Calculations on the initial uptake of bis(cyclopentadienyl)cobalt after the inhibitor bis(dimethylamino)dimethylsilane (100 Pa; a full layer wherever it stays) on clean Co(0001) compared with amorphous SiO$_{2}$ with an OH density of 4.1 nm⁻² (p$_{precursor}$ = 10 Pa) with transition-state theory on optB88-vdW//r²SCAN+rVV10 (no better than guessing on published processes) (remark: r2SCAN+rVV10 missed its lab check on sticking probabilities; first steps on ideal surfaces, not a film's selectivity; one patch of a glass that a learned potential made; the slab has a lower form; this approach missed its lab check on selectivity; uptake on Co(0001) may be too high; uptake on SiO2 may be too high) yield a log10 of the uptake rate on Co(0001) over that on SiO2 (150 °C) of 24.3, a log10 of the uptake rate on Co(0001) over that on SiO2 (250 °C) of 20.6 and a log10 of the uptake rate on Co(0001) over that on SiO2 (350 °C) of 18.1.

Calculations on interstitial O in amorphous InGaZnO4 (cooled at 3 K/ps) (at a site where it rests at charge 0 as a peroxide ion, with O bonded to Zn at 1.97 Å, Ga at 2.11 Å, In at 2.29 Å, and O bonded to Zn at 2.08 Å, Zn at 2.14 Å) with HSE06 (relaxed in HSE06) (remark: a learned potential made the glass; not checked against measurements, and a related check on crystals missed; one site in one model; includes a lasting rearrangement of the glass) yield an effective correlation energy U of -0.42 eV.

With PBE0-D3(BJ)//ωB97X-D3(BJ), we obtain for dissociative ionization of gaseous HOCO to CO⁺ + OH + 2e⁻ by electron impact (parent molecule: hydroxyformyl radical) (remark: not checked against measurements) a thermochemical threshold energy at 0 K of 15.36 eV.

Calculations on Si-site Zn in the (112)[1$\bar{1}$0] symmetric tilt GB of MoSi$_{2}$ (C11b) (1.22 solute atoms/nm²) with LAK + Landauer transport (remark: the same calculation in r2SCAN missed its lab check on pure metals' clean boundaries; may not be converged; sensitive to the cell, as the crystal has few channels) yield a specific resistance added to the clean boundary's of 14.9 fΩ m², a specific resistance of 31.3 fΩ m², a mean electron reflection probability of 78.5 % and a Landauer conductance per area of 0.02505 ×10¹⁵ S/m².

Calculations on $\mathrm{Tc_{Si}}$ in low quartz (SiO$_{2}$) (charge +2, spin 1/2, about C2 symmetry, nucleus: Si with 4 O at 1.58 to 1.73 Å, 3.26 Å from the atom with the most spin, mean of 2 alike) with HSE yield a net spin on the atom (in its Voronoi cell) of 0.004 electrons, a net s spin on the atom (in its PAW sphere) of 0.001 electrons, a net p spin on the atom (in its PAW sphere) of 0.003 electrons and a net d spin on the atom (in its PAW sphere) of 0.001 electrons.

With r²SCAN-D4//ωB97X-D3(BJ), we obtain for the gas-phase dissociative electron attachment e⁻ + AlH2(OtBu) → AlH2⁻ + OtBu (remark: not checked against measurements) a thermochemical threshold energy at 0 K of 3.80 eV.

With r²SCAN, we obtain for a nearest-neighbor $\mathrm{H_{i}}$–$\mathrm{Be_{Ga}}$ pair in zinc-blende GaAs (charge 0, C3v symmetry, local vibrational mode: the 2nd highest of 4, 2-fold degenerate) an isotope shift of the harmonic wavenumber (D in place of the defect's H) of -2.8 cm-1 and a harmonic H/D wavenumber ratio (D in place of the defect's H) of 1.005.

With r²SCAN + Boltzmann transport, we obtain for hcp Ru (0001) facet carrying one N adatom per cell (101 Å² surface supercell) (remark: this method missed its lab check) a diffuseness 1 - p of electron scattering (share of drift momentum lost, 0 if specular) of 0.443, an added resistivity times thickness per surface of a thick film of 3.17 μΩ cm nm, a diffuse-scattering cross-section per defect of 41.4 Å² and a rise in resistivity times thickness over the clean surface's, scaled to one defect per nm² of 2.96 μΩ cm nm.

With r²SCAN+rVV10, we obtain for Al-doped m-ZrO$_{2}$ (P21/c, 6.25% cation substitution, charge-compensating vacancies at 1.56% of O sites, dopants sequentially filling neighboring cation planes normal to the polar-phase b axis) (Zr$_{30}$Al$_{2}$O$_{63}$ cell at its equilibrium lattice parameters) a mean Born effective charge of Al of 3.44 e, a mean Born effective charge of Zr of 5.23 e and a mean Born effective charge of O of -2.60 e.

With rev-vdW-DF2, we obtain for an ordered monolayer of the thiol C6H6S (R-SH → RS* + ½ H2, R = phenyl) on adsorbate-free Cu(100) surface (5.26 molecules/nm², 2 per cell) (remark: this kind of calculation missed its lab check; without the metal adatoms that real thiolates bind) a monolayer thickness (from the uncoated surface's top atom to the molecules', not counting H) of 6.0 Å.

Calculations on the model's 28 Al atoms bonded to four O in the amorphous Al2O3 in a stack of a-Al$_{2}$O$_{3}$ between two TiN(001) contacts (5.2 extra O/nm²) with PBEsol on r²SCAN geometries (remark: atoms' shifts narrowly missed their lab check; one small model of the interface; the stack has a lower, rebuilt form; the shift's zero is unsure by a few tenths of an eV; the frozen core made Al's shifts 12% off in test molecules) yield a mean initial-state Al 2p binding-energy shift (relative to the mean line 3 to 5.5 Å from the metal in the amorphous Al2O3) of -0.06 eV, a lowest initial-state Al 2p binding-energy shift (relative to the mean line 3 to 5.5 Å from the metal in the amorphous Al2O3) of -0.75 eV and a highest initial-state Al 2p binding-energy shift (relative to the mean line 3 to 5.5 Å from the metal in the amorphous Al2O3) of 0.56 eV.

With r²SCAN, we obtain for heavily boron-doped Si$_{3}$Ge (P-4m2) with 12.5% germanium-site substitution (1.5×10²¹ cm⁻³) (chemically ordered alloy, periodic neutral impurities, r2SCAN lattice of the undoped host, spin-orbit coupling neglected) (remark: the same calculation in HSE06 missed its lab check) an optical effective mass along c (undoped host with as many holes in rigid bands) of 0.374 m_e and an optical effective mass perpendicular to c (undoped host with as many holes in rigid bands) of 0.373 m_e.

With LC-ωPBE-D3(BJ)/SMD//B3LYP-D4, we obtain for the aqueous oxidation of the Si-H bond of SiH(GeH3)F-H (a cluster model of SiGe) by HO2⁻ (3 further explicit waters, etchant at 1 mol/L, multistep oxidation) (remark: this method missed its lab check) a Gibbs energy of the reactant complex relative to the separated reactants (25 °C) of 21.5 kJ/mol, a Gibbs energy of the intermediate relative to the separated reactants (adduct, 25 °C) of -31.9 kJ/mol, a Gibbs energy of the second transition state relative to the separated reactants (H-O forms, Si-H breaks, O-O breaks and H transfer, 25 °C) of 60.1 kJ/mol and a Gibbs energy of the product complex relative to the separated reactants (25 °C) of -459.4 kJ/mol.

With ωB97X-D3(BJ), we obtain for gaseous Cr(OH)⁻ (quintet, anion of: hydroxochromium) a Hirshfeld charge on the Cr atom of -0.56 e, a Hirshfeld charge on the hydroxo ligand of -0.44 e, a Hirshfeld spin population on the Cr atom of 3.95 and a Hirshfeld spin population on the hydroxo ligand of 0.05.

With r²SCAN+rVV10, we obtain for a Si dangling bond (backed by one Ge, one O and one Si) near the interface of HfO$_{2}$/SiO$_{2}$ on Si$_{0.75}$Ge$_{0.25}$(001) strained to Si (0.6 Å into the Si0.75Ge0.25 from interface 1, the upper (001) face of Si0.75Ge0.25 against SiO2, total charge 0, reaction: Si-H + NH3 → Si-NH2 + H2) (remark: one path at one site in one model; an end point may not be fully relaxed; not checked against measurements) an energy of the initial state relative to the neutral passivated site alone and NH3 in the gas of -2.13 eV and an energy of the transition state relative to the neutral passivated site alone and NH3 in the gas of 1.52 eV.

Calculations on the gas-phase reaction Ti(NH2)2(NMe2)2 → Ti(NH2)2(NMe2) + NMe2 with a collision-limit estimate on ωB97M-V//PBE0-D3(BJ) (remark: not checked against measurements; unsure, as CCSD(T) disagrees) yield a log10 of an upper bound on the high-pressure rate constant in s⁻¹ (200 °C) of -13.4, a log10 of an upper bound on the high-pressure rate constant in s⁻¹ (300 °C) of -7.7 and a log10 of an upper bound on the high-pressure rate constant in s⁻¹ (400 °C) of -3.6.

Calculations on an ordered monolayer of the carboxylic acid C5H10O2 (R-COOH → RCOO* + ½ H2, R = butyl) on bare Ag(111) (3.97 molecules per nm², 2 per cell) with rev-vdW-DF2 (remark: this kind of calculation missed its lab check; such changes were mostly too negative) yield a change in work function on coating of -0.26 eV.

With r²SCAN, we obtain for an interstitial Sn atom in fluorinated silicate glass (SiOF) containing 7% F (cell average, taking the minimum-energy configuration from each cell) (remark: not checked against measurements; the glass is a bond-switching model) a transition level above valence band (+2/+1) of 2.29 eV and a transition level above valence band (+1/0) of 3.84 eV.

Calculations on zb-Al$_{0.75}$Sc$_{0.25}$N:Ge with Ge on 12.5% of cation sites and compensating cation vacancies on 4.17% (fully relaxed Al$_{28}$Sc$_{12}$Ge$_{6}$N$_{48}$ supercell, one special quasi-random structure) with HSE06 on r²SCAN+rVV10 geometries (remark: not checked against measurements) yield an energy relative to the wurtzite phase of 95.1 meV per formula unit.

Calculations on tetragonal (P42/nmc) Hf0.5Zr0.5O2 with Sc on 6.25% of the cation sites, compensating vacancies on 1.56% of the O sites and uncompensated vacancies on 3.12% of the O sites (stress-free, one quasi-random Hf15Zr15Sc2O61 cell) with LDA (remark: the same calculation in r2SCAN+rVV10 missed its lab check) yield an energy relative to the polar Pca21 phase of 8.5 meV per formula unit.

Calculations on the jump of one host Si atom into a neighboring Si vacancy in RuSi [Pm-3m] (2.91 Å jump with fractional vector 1, 0, 0) with RPBE + a wind-force scattering model (remark: the same calculation in r2SCAN missed its lab check; the calculated sign isn't robust; its sign is often wrong in transition metals) yield an electron-wind coefficient K, the wind's effective charge times the resistivity (negative if pushed along the electron flow) (current along the jump) of 3 μΩ cm.

With CCSD(T)//PBE0-D3(BJ), we obtain for the gas-phase reaction Zn(OEt)2 → Zn(OEt) + OEt (remark: not checked against measurements) a bond dissociation enthalpy at 298 K of 367.4 kJ/mol.

Calculations on $\mathrm{Cu_{C}}$ in HfC [Fm$\bar{3}$m] with r²SCAN (remark: not checked against measurements) yield a solution energy (against bulk Cu and diamond) of 3.63 eV.

With transition-state theory on r²SCAN+rVV10, we obtain for the reaction [C2H3O2]* + WCl5 → Cl* + [C2H3O2]WCl4* at a full inhibitor layer of acetic acid (bound by AcOH → C2H3O2* + ½ H2; 7.4 per nm²) on W(110) (clean surface) (1.48 nm² surface unit cell, gas-phase pressure of 10 Pa) (remark: not checked against measurements; from a constrained structure, not a true saddle; the adsorbed precursor is ionized, so this holds only at about one per cell; the final products' energy is unknown; with estimated vibrations) a log10 of the net rate per site in s⁻¹, ignoring competing reactions (250 °C) of -27.8, a log10 of the net rate per site in s⁻¹, ignoring competing reactions (400 °C) of -21.7 and a log10 of the net rate per site in s⁻¹, ignoring competing reactions (550 °C) of -17.9.